Calculated properties

optB86b-vdW predicts that ZrVGa (P4/nmm) (remark: doubtful: it includes the strain energy of another functional's geometry) has a formation energy of -0.4 eV/atom.
MACE-MPA-0 (machine-learned potential) predicts that Y3Co2Zn (P4/mmm) has a formation energy of -0.2 eV/atom.
HSE06 gives TiAg2 (I4/mmm) (remark: doubtful: it includes the strain energy of another functional's geometry) a formation energy of 0.1 eV/atom.
OFR2 predicts that TiCoCuAl (Pmmm) has a formation energy of -0.3 eV/atom.
PBEsol predicts that NaZn$_2$GaO$_4$ (I$\bar{4}$2m) has a formation energy of -1.7 eV/atom.
r2SCAN gives Ti2TaAl3 (Pmmm) a formation energy of -0.4 eV/atom.
HSE06 gives HfNbRuZn (I4/mmm) a formation energy of -0.3 eV/atom.
r2SCAN gives HfMoN (P4/nmm) a formation energy of -1.3 eV/atom.
LDA predicts that Cs$_2$SnCl$_4$IBr (I4mm) has a formation energy of -1.8 eV/atom.
r²SCAN+SOC predicts that Ti$_3$NbPd$_8$ (Immm) (remark: doubtful: it includes the strain energy of another functional's geometry) has a formation energy of -0.6 eV/atom.
SOGGA gives Sc3Zr (Pmm2) a formation energy of 0.0 eV/atom.
r²SCAN+rVV10 predicts that Ge3P4 (Fd-3m) has a formation energy of 0.3 eV/atom.
LDA gives aluminum monoxycarbide (I$\bar{4}$2d) a formation energy of -1.4 eV/atom.
SCAN gives MoP₄Ta₂W (P3m1) (remark: doubtful: it includes the strain energy of another functional's geometry) a formation energy of -0.6 eV/atom.
r2SCAN predicts that SrCaSn$_2$O$_6$ (Imm2) has a formation energy of -2.5 eV/atom.
AM05 predicts that LaCd2 (Fd-3m) has a formation energy of -0.3 eV/atom.